DFT results

Calculations on the reaction Al(N(CH3)2)2(EtCp)* → Al(N(CH3)2)2* + (EtCp)* on Al/Ir-terminated IrAl(110) with optB88-vdW//rev-vdW-DF2 (remark: this method puts whole depositions too far uphill) yield a Δ_rE for separately adsorbed species of -0.76 eV.

Calculations on the dissociation of adsorbed (CH3)3CN to adsorbed CH3C(CH3)N and CH3 on N-terminated ε-TaN(10-11) with r2SCAN+rVV10//rev-vdW-DF2 (remark: not checked against measurements) yield a Δ_rE for separately adsorbed species of -0.18 eV.

With rev-vdW-DF2, we obtain for the reaction MoBr* + H* → Mo* + HBr* on Si-terminated tetragonal MoSi2(112) (remark: this method puts whole depositions too far uphill) a Δ_rE for separately adsorbed species of 2.47 eV.

Calculations on dissociation of adsorbed cyclo[C(CH(CH2)2)CCHC(CH3)(O)CCH] into cyclo[C(CH(CH)(CH2))CCHC(CH3)(O)CCH]* and H* on Ru(10-15) with RPBE//rev-vdW-DF2 (remark: not checked against measurements) yield a Δ_rE for separately adsorbed species of -0.38 eV.

Calculations on the reaction BHOC(CH3)(CHC(CH3)(O))* → BOC(CH3)(CHC(CH3)(O))* + H* on Ir(211) with rev-vdW-DF2 (remark: not checked against measurements) yield a Δ_rE for separately adsorbed species of -1.02 eV.

Calculations on the reaction O-H* + MoO2Cl2 → O-MoO2Cl* + HCl at a full inhibitor layer of 1,3-dimethylimidazol-2-ylidene (bound by IMe + H* → C5H9N2*; 0.7 per nm²) on a-SiO2 (4.1 OH/nm²) (1.45 nm² supercell) with rev-vdW-DF2//r2SCAN+rVV10 (remark: not checked against measurements; includes a rearrangement of the surface; one patch of a glass that a learned potential made; the slab has a lower form) yield a net reaction energy with reactants and products at infinite separation of 0.03 eV.

With RPBE//rev-vdW-DF2, we obtain for the reaction Mo((CH3)3CN)* → Mo(CH3C(CH2)(CH3)N)* + H* on Si-terminated Mo5Si3(110) (remark: this method puts whole depositions too far uphill) a Δ_rE for separately adsorbed species of 0.10 eV.

With RPBE//rev-vdW-DF2, we obtain for the splitting of adsorbed SiBrCl3 into adsorbed SiBrCl2 and one chlorine adatom on the silicon-terminated (210) face of TiSi (axis lengths b < c < a) (remark: not checked against measurements) a Δ_rE for separately adsorbed species of -1.27 eV.

With HSE06-D3(BJ)//r2SCAN+rVV10, we obtain for the reaction [C2H3O2]* + Mo(cht)(CO)3 → [C2H3O2]Mo(cht)(CO)2* + CO (Mo(cht)(CO)3 = tricarbonyl(cycloheptatriene)molybdenum) at a full inhibitor layer of acetic acid (bound by AcOH + NH2* → C2H3O2* + NH3; 4.3 per nm²), less one molecule per cell, on a-Si3N4 with 4.3 NH2/nm² and 4.3 NH/nm² (1.16 nm² supercell) (remark: not checked against measurements; its edge-sharing tetrahedra may be unusually reactive; one patch of a glass that a learned potential made; the slab has a lower form) a reaction energy before product desorption, relative to the separated reactants of 0.17 eV.

Calculations on the reaction CHCHO* + O* → CHCO* + OH* on Mo(111) with rev-vdW-DF2 (remark: not checked against measurements) yield a Δ_rE for separately adsorbed species of 0.12 eV.

Calculations on the reaction CH3* + H* → CH4(g) (recombinative desorption) at two bonded surface atoms (Ga-CH3 and As-H) on otherwise clean GaAs(111)A-2×2 (1.66 nm² surface cell) with RPBE//r2SCAN+rVV10 (remark: not checked against measurements) yield a reaction energy including product desorption of -0.92 eV, an E_rxn, adsorbed final state, no desorption of -0.84 eV and an energy needed to release the adsorbed product into the gas phase of -0.07 eV.

Calculations on the reaction Si-CH3 + NH3 → Si-NH2 + CH4 of one molecule with one Si-CH3 bond in amorphous hydrogenated silicon carbide (a-SiC:H) containing 42 at.% hydrogen (Si40C44H60 model) (one representative site: d(Si–C) = 1.89 Å, attacked Si neighbors 4 C, leaving C neighbors 3 H + 1 Si, ∠Si–C–X = 104°, 109°, 122° from this bond) with rev-vdW-DF2 on r2SCAN+rVV10 geometries (remark: the same calculation in r2SCAN+rVV10 missed its lab check on reaction energies; the glass is a bond-switching model) yield an E_products − E_reactants (free molecule and empty glass as reactants, byproduct removed to the gas phase) of -0.69 eV.

With r2SCAN+rVV10//rev-vdW-DF2, we obtain for scission of surface-bound Co(CH2CHCH)(CO)3 into surface-bound Co(CO)3 and CH2CHCH on Co(0001) (remark: this method puts whole depositions too far uphill; its magnetic state may differ from rev-vdW-DF2's; a ligand is bound by another atom than usual) a Δ_rE for separately adsorbed species of -0.29 eV.

Calculations on the reaction SiHCl(g) → SiHCl* (addition to dangling bonds; the Si atom bridges the two sites) at the two atoms of one dimer (bare Si and bare Si) on clean silicon (001) surface with a 2×1 reconstruction (2.36 nm² surface cell) with rev-vdW-DF2//r2SCAN+rVV10 (remark: not checked against measurements) yield an E_rxn (product vs. separated reactants) of -2.78 eV.

Calculations on the reaction RuO4 → RuO3* + O* on clean W(110) (1.13 nm² supercell) with RPBE//r2SCAN+rVV10 (remark: not checked against measurements; other bonds change too) yield a reaction energy before product desorption, relative to the separated reactants of -7.82 eV.

Calculations on the elementary step Pt(CO)2* → Pt(CO)* + CO* on Si-terminated PtSi(011) (b < a < c setting) with optB88-vdW//rev-vdW-DF2 (remark: this method puts whole depositions too far uphill) yield a Δ_rE for separately adsorbed species of 0.30 eV.

Calculations on the reaction CCHCHCCHC* → CHCCHCHC* + C* on Rh(111) precovered with 4.0 N per nm² (1.01 nm² cell) with RPBE//rev-vdW-DF2 (remark: not checked against measurements; the layer rearranges into a higher form than its reference, and a lower one may exist) yield a Δ_rE for separately adsorbed species of 0.02 eV.

Calculations on the reaction SiHF3* → SiF3* + H* on Si-terminated tetragonal WSi2(112) with r2SCAN+rVV10//rev-vdW-DF2 (remark: not checked against measurements) yield a Δ_rE for separately adsorbed species of -1.26 eV.

Calculations on the reaction Mo(cht)(CO)3 → Mo(cht)(CO)2* + CO (Mo(cht)(CO)3 = tricarbonyl(cycloheptatriene)molybdenum) at a full inhibitor layer of ethanol (bound by EtOH + OH* → C2H5O* + H2O; 5.4 per nm²), less one molecule per cell, on a-Al2O3 (7.2 OH/nm²) (1.11 nm² supercell) with r2SCAN+rVV10 (remark: not checked against measurements; a spectator ligand has slipped on or left its metal; one patch of a glass that a learned potential made; the separated products may be too high; the slab has a lower form) yield a net reaction energy with reactants and products at infinite separation of 1.65 eV.

With ωB97M-V//r2SCAN+rVV10, we obtain for the reaction [C6H6N]* + Ru(EtCp)2 → EtCp* + [C6H6N]Ru(EtCp)* (Ru(EtCp)2 = bis(ethylcyclopentadienyl)ruthenium) at a full inhibitor layer of aniline (bound by aniline + OH* → C6H6N* + H2O; 2.3 per nm²) on hydroxylated monoclinic ZrO2 (-111) surface with a bridging OH density of 4.5 nm⁻² (1.33 nm² supercell) (remark: not checked against measurements) a reaction energy before product desorption, relative to the separated reactants of 0.98 eV.

With r2SCAN+rVV10//rev-vdW-DF2, we obtain for the reaction CHCHCHCCH* → CHCCH* + C2H2* on Si-terminated TaSi2(10-12) (remark: not checked against measurements; the surface itself rearranges) a Δ_rE for separately adsorbed species of -0.37 eV.

Calculations on the reaction SiMe(NMe2)3 → SiMe(NMe2)2* + NMe2* (SiMe(NMe2)3 = tris(dimethylamino)(methyl)silane) on clean (100)-oriented TiN surface (1.16 nm² supercell) with RPBE//r2SCAN+rVV10 (remark: not checked against measurements) yield a reaction energy before product desorption, relative to the separated reactants of 1.79 eV.

With RPBE//rev-vdW-DF2, we obtain for (CH3)3CNH2* → (CH3)3CNH* + H* on the Al-terminated Al3Ta(110) surface (remark: not checked against measurements) a Δ_rE for separately adsorbed species of 0.04 eV.

With r2SCAN on r2SCAN+rVV10 geometries, we obtain for the reaction Si-O + HF → Si-F + H-O of one molecule with one Si-O bond in porous carbon-doped oxide (SiCOH) with a methyl-to-silicon ratio of 2:3 (Si27C18O45H54 supercell) (for one 1.62 Å Si–O bond selected for low transition-state energy, attacked Si coordinated by 3 O and 1 C, leaving O by 2 Si, Si–O–Si angle 136°) (remark: the same calculation in r2SCAN+rVV10 missed its lab check on reaction energies; the glass is a bond-switching model) a reaction energy relative to the gas-phase molecule and the pristine glass (negative = exothermic) of -0.13 eV.